Calculated properties

Sr2Tc2Si2C (C2/m); r2SCAN meta-GGA; interband contribution to ε2 at 0.5 eV: 26; interband contribution to ε2 at 0.75 eV: 16; interband contribution to ε2 at 1 eV: 13; interband contribution to ε2 at 1.25 eV: 14; interband contribution to ε2 at 1.5 eV: 13; interband contribution to ε2 at 2 eV: 15
Y3Mg3Rh2Zn (P-62m, No. 189); r2SCAN meta-GGA; interband contribution to ε2 at 3 eV: 11; interband contribution to ε2 at 5 eV: 4.2
Ag3InSn2 (Cmcm, No. 63); r2SCAN meta-GGA; interband contribution to ε2 at 3 eV: 8.5; interband contribution to ε2 at 5 eV: 3.1
Y2ZnGa8 (P4/mmm); r2SCAN meta-GGA; interband contribution to ε2 at 3 eV: 14; interband contribution to ε2 at 5 eV: 6.8
Zn2Al7 (P-31m, No. 162); r2SCAN meta-GGA; interband contribution to ε2 at 3 eV: 7.8; interband contribution to ε2 at 5 eV: 1.4
Ca2Au3Zn2 (C2/m); r2SCAN meta-GGA; interband contribution to ε2 at 0.5 eV: 78; interband contribution to ε2 at 0.75 eV: 50; interband contribution to ε2 at 1 eV: 29; interband contribution to ε2 at 1.25 eV: 20; interband contribution to ε2 at 1.5 eV: 19; interband contribution to ε2 at 2 eV: 13
HfCrGe (I4/mmm, No. 139); r2SCAN meta-GGA; interband contribution to ε2 at 0.5 eV: 25; interband contribution to ε2 at 0.75 eV: 31; interband contribution to ε2 at 1 eV: 29; interband contribution to ε2 at 1.25 eV: 30; interband contribution to ε2 at 1.5 eV: 24; interband contribution to ε2 at 2 eV: 20
RhPt4Cu3 (I4/mmm, No. 139); r2SCAN meta-GGA; interband contribution to ε2 at 0.5 eV: 159; interband contribution to ε2 at 0.75 eV: 94; interband contribution to ε2 at 1 eV: 95; interband contribution to ε2 at 1.25 eV: 52; interband contribution to ε2 at 1.5 eV: 38; interband contribution to ε2 at 2 eV: 25
Ba4N2F (R-3m, No. 166); r2SCAN+rVV10; interband contribution to ε2 at 0.5 eV: 8.0; interband contribution to ε2 at 0.75 eV: 2.0; interband contribution to ε2 at 1 eV: 0.77; interband contribution to ε2 at 1.25 eV: 0.40; interband contribution to ε2 at 1.5 eV: 0.37; interband contribution to ε2 at 2 eV: 3.4
SrFe3Ge2 (P63/mmc, No. 194); r2SCAN meta-GGA; interband contribution to ε2 at 0.5 eV: 49; interband contribution to ε2 at 0.75 eV: 26; interband contribution to ε2 at 1 eV: 20; interband contribution to ε2 at 1.25 eV: 16; interband contribution to ε2 at 1.5 eV: 20; interband contribution to ε2 at 2 eV: 8.8
Nb5Cr4Mn (P4/mmm, No. 123); r2SCAN meta-GGA; interband contribution to ε2 at 0.5 eV: 22; interband contribution to ε2 at 0.75 eV: 14; interband contribution to ε2 at 1 eV: 16; interband contribution to ε2 at 1.25 eV: 21; interband contribution to ε2 at 1.5 eV: 24; interband contribution to ε2 at 2 eV: 31
Sc4Pt2Ag (R-3m, No. 166); r2SCAN meta-GGA; interband contribution to ε2 at 0.5 eV: 60; interband contribution to ε2 at 0.75 eV: 36; interband contribution to ε2 at 1 eV: 29; interband contribution to ε2 at 1.25 eV: 25; interband contribution to ε2 at 1.5 eV: 17; interband contribution to ε2 at 2 eV: 8.5